When LaF3(H2O)5(aq) + F⁻ = LaF4(H2O)3⁻ + 2 H2O is calculated with r2SCAN-D4/SMD//B3LYP-D4 with 12 explicit outer waters (remark: the same calculation in ωB97M-V/SMD missed its lab check; the method's mean absolute error on like measurements is 1.9 log units), the log10 of the complex formation constant at 25 °C is -2.0.

When inner-sphere complex formation in water ([V(H2O)6]³⁺ + F⁻ ⇌ [VF(H2O)5]²⁺ + H2O) is calculated with PBE0-D3(BJ)/SMD//B3LYP-D4 with no outer waters (remark: the same calculation in ωB97M-V/SMD missed its lab check; the method's mean absolute error on like measurements is 8.8 log units), the log10 of the complex formation constant at 25 °C is 26.1.

When the aqueous complexation reaction [SnCl3(H2O)3]⁺ + Cl⁻ = [SnCl4(H2O)2]⁰ + H2O is calculated with PBE0-D3(BJ)/SMD//B3LYP-D4 with 12 explicit outer waters (remark: the same calculation in ωB97M-V/SMD missed its lab check; the method's mean absolute error on like measurements is 2.2 log units), the log10 of the complex formation constant at 25 °C is 0.6.

We ran LC-ωPBE-D3(BJ)/SMD//B3LYP-D4 with no outer waters on [Fe(H2O)6]³⁺(aq) + CH4N2O(aq) ⇌ [Fe(CH4N2O)(H2O)5]³⁺(aq) + H2O (ligand, in any protonation state: urea) (remark: the same calculation in ωB97M-V/SMD missed its lab check; the method's mean absolute error on like measurements is 8.8 log units) and found that its log10 of the complex formation constant at 25 °C is 4.6.

We ran PBE0-D3(BJ)/SMD//B3LYP-D4 with 12 explicit outer waters on Au(H2O)2+ + C2H3O2- = Au(C2H3O2)(H2O) + H2O (aqueous) (ligand, in any protonation state: acetate) (remark: the same calculation in ωB97M-V/SMD missed its lab check; the method's mean absolute error on like measurements is 2.2 log units) and found that its log10 of the complex formation constant at 25 °C is 3.5.

When the aqueous equilibrium [Cu(NH3)2]⁺ + NH3 ⇌ [Cu(NH3)3]⁺ is calculated with LC-ωPBE-D3(BJ)/SMD//B3LYP-D4 with no outer waters (remark: the same calculation in ωB97M-V/SMD missed its lab check; the method's mean absolute error on like measurements is 8.8 log units), the log10 of the complex formation constant at 25 °C is 0.6.

We ran r2SCAN-D4/SMD//B3LYP-D4 with no outer waters on the aqueous complexation of [Pd(H2O)4]²⁺ by C2H7NO yielding [Pd(C2H7NO)(H2O)2]²⁺ + 2 H2O (ligand, in any protonation state: ethanolamine) (remark: the same calculation in ωB97M-V/SMD missed its lab check; the method's mean absolute error on like measurements is 8.8 log units) and found that its log10 of the complex formation constant at 25 °C is 18.1.

When the aqueous complexation of [Pt(H2O)4]²⁺ by C2H8N2 yielding [Pt(C2H8N2)(H2O)2]²⁺ + 2 H2O (ligand, in any protonation state: ethylenediamine) is calculated with ωB97M-V/SMD//B3LYP-D4 with 12 explicit outer waters (remark: this method missed its lab check; the method's mean absolute error on like measurements is 1.8 log units; a structure keeps a stray imaginary mode), the log10 of the complex formation constant at 25 °C is 27.8 and the standard molar Gibbs energy of reaction at 25 °C is -158.8 kJ mol⁻¹.

We ran ωB97M-V/SMD//B3LYP-D4 with 12 explicit outer waters on the aqueous complexation of [Ni(H2O)6]²⁺ by C6H15NO3 yielding [Ni(C6H15NO3)(H2O)2]²⁺ + 4 H2O (ligand, in any protonation state: triethanolamine) (remark: this method missed its lab check; the method's mean absolute error on like measurements is 1.8 log units) and found that its log10 of the complex formation constant at 25 °C is 9.7 and its standard molar Gibbs energy of reaction at 25 °C is -55.1 kJ mol⁻¹.

We ran PBE0-D3(BJ)/SMD//B3LYP-D4 with no outer waters on the aqueous equilibrium [AgI2]⁻ + I⁻ ⇌ [AgI3]²⁻ (remark: the same calculation in ωB97M-V/SMD missed its lab check; the method's mean absolute error on like measurements is 8.8 log units) and found that its log10 of the complex formation constant at 25 °C is 0.9.

We ran ωB97M-V/C-PCM//B3LYP-D4 with no outer waters on the formation of [Ce(C2H4NO2)2(H2O)5]⁺ from [Ce(C2H4NO2)(H2O)7]²⁺ and C2H4NO2⁻ with release of 2 H2O in aqueous solution (ligand, in any protonation state: glycinate) (remark: the same calculation in ωB97M-V/SMD missed its lab check) and found that its log10 of the complex formation constant at 25 °C is 15.8.

We ran ωB97M-V/SMD//B3LYP-D4 with no outer waters on the ligand exchange [Sn(H2O)5]²⁺ + C6H4O2²⁻ ⇄ [Sn(C6H4O2)(H2O)2]⁰ + 3 H2O in aqueous medium (ligand, in any protonation state: catecholate) (remark: this method missed its lab check; the method's mean absolute error on like measurements is 8.1 log units) and found that its log10 of the complex formation constant at 25 °C is 39.9 and its standard molar Gibbs energy of reaction at 25 °C is -227.5 kJ mol⁻¹.

When the aqueous equilibrium [AuCl2]⁻ + Cl⁻ ⇌ [AuCl3]²⁻ is calculated with r2SCAN-D4/SMD//B3LYP-D4 with no outer waters (remark: the same calculation in ωB97M-V/SMD missed its lab check; the method's mean absolute error on like measurements is 8.8 log units), the log10 of the complex formation constant at 25 °C is -10.8.

When the ligand substitution [In(H2O)6]³⁺ + C5H10NO2S⁻ → [In(C5H10NO2S)(H2O)4]²⁺ + 2 H2O in water (ligand, in any protonation state: L-methioninate) is calculated with PBE0-D3(BJ)/SMD//B3LYP-D4 with 12 explicit outer waters (remark: the same calculation in ωB97M-V/SMD missed its lab check; the method's mean absolute error on like measurements is 2.2 log units), the log10 of the complex formation constant at 25 °C is 8.0.

When the conversion of aqueous [Ba(H2O)9]²⁺ to [Ba(HO2)(H2O)8]⁺ by uptake of HO2⁻ and loss of H2O (ligand, in any protonation state: peroxide) is calculated with LC-ωPBE-D3(BJ)/SMD//B3LYP-D4 with no outer waters (remark: the same calculation in ωB97M-V/SMD missed its lab check; the method's mean absolute error on like measurements is 8.8 log units), the log10 of the complex formation constant at 25 °C is 2.5.

We ran ωB97M-V/SMD//B3LYP-D4 with no outer waters on the aqueous equilibrium [InF(H2O)5]²⁺ + F⁻ ⇌ [InF2(H2O)4]⁺ + H2O (remark: this method missed its lab check; the method's mean absolute error on like measurements is 8.1 log units; a structure keeps a stray imaginary mode) and found that its log10 of the complex formation constant at 25 °C is 18.2 and its standard molar Gibbs energy of reaction at 25 °C is -104.1 kJ mol⁻¹.

We ran ωB97M-V/SMD//B3LYP-D4 with 12 explicit outer waters plus a DLPNO-CCSD(T) correction found without them on the complexation reaction [AuCl3(H2O)] + Cl⁻ ⇌ [AuCl4]⁻ + H2O in aqueous solution (remark: the same calculation in ωB97M-V/SMD missed its lab check; the method's mean absolute error on like measurements is 2.3 log units) and found that its log10 of the complex formation constant at 25 °C is 6.9.

We ran ωB97M-V/C-PCM//B3LYP-D4 with no outer waters on the conversion of aqueous [Co(HO2)(H2O)5]²⁺ to [Co(H2O2)(O2)(H2O)4]⁺ by uptake of HO2⁻ and loss of H2O (ligand, in any protonation state: peroxide) (remark: the same calculation in ωB97M-V/SMD missed its lab check; a ligand is largely a radical, so the oxidation state is only formal) and found that its log10 of the complex formation constant at 25 °C is 27.4.

When the aqueous equilibrium [Ga(H2O)6]³⁺ + C7H3NO4²⁻ ⇌ [Ga(C7H3NO4)(H2O)3]⁺ + 3 H2O (ligand, in any protonation state: dipicolinate) is calculated with LC-ωPBE-D3(BJ)/SMD//B3LYP-D4 with no outer waters (remark: the same calculation in ωB97M-V/SMD missed its lab check; the method's mean absolute error on like measurements is 8.8 log units), the log10 of the complex formation constant at 25 °C is 31.8.

When [Au(NH3)3(H2O)]³⁺(aq) + NH3(aq) ⇌ [Au(NH3)4]³⁺(aq) + H2O is calculated with LC-ωPBE-D3(BJ)/SMD//B3LYP-D4 with no outer waters (remark: the same calculation in ωB97M-V/SMD missed its lab check; the method's mean absolute error on like measurements is 8.8 log units), the log10 of the complex formation constant at 25 °C is 17.2.

We ran ωB97M-V/SMD//B3LYP-D4 with 12 explicit outer waters on [In(H2O)6]³⁺ + C2H2N3⁻ ⇌ [In(C2H3N3)(OH)(H2O)4]²⁺ + H2O in water (ligand, in any protonation state: 1,2,3-triazole) (remark: this method missed its lab check; the method's mean absolute error on like measurements is 1.8 log units) and found that its log10 of the complex formation constant at 25 °C is 8.4 and its standard molar Gibbs energy of reaction at 25 °C is -47.8 kJ mol⁻¹.

When the aqueous equilibrium [Ga(H2O)6]³⁺ + C2H3O3⁻ ⇌ [Ga(C2H3O3)(H2O)4]²⁺ + 2 H2O (ligand, in any protonation state: glycolate) is calculated with PBE0-D3(BJ)/SMD//B3LYP-D4 with no outer waters (remark: the same calculation in ωB97M-V/SMD missed its lab check; the method's mean absolute error on like measurements is 8.8 log units), the log10 of the complex formation constant at 25 °C is 11.9.

We ran DLPNO-CCSD(T)/CBS//B3LYP-D4 plus ωB97M-V/SMD solvation with no outer waters on the aqueous equilibrium [Zr(H2O)8]⁴⁺ + F⁻ ⇌ [ZrF(H2O)7]³⁺ + H2O (remark: the same calculation in ωB97M-V/SMD missed its lab check; the method's mean absolute error on like measurements is 9.5 log units) and found that its log10 of the complex formation constant at 25 °C is 30.2.

We ran ωB97M-V/SMD//B3LYP-D4 with no outer waters on the binding of C4H5NO4²⁻ to [Ru(H2O)6]³⁺ in water to give [Ru(C4H5NO4)(H2O)3]⁺ and 3 H2O (ligand, in any protonation state: L-aspartate) (remark: this method missed its lab check; the method's mean absolute error on like measurements is 8.1 log units) and found that its log10 of the complex formation constant at 25 °C is 42.6 and its standard molar Gibbs energy of reaction at 25 °C is -243.3 kJ mol⁻¹.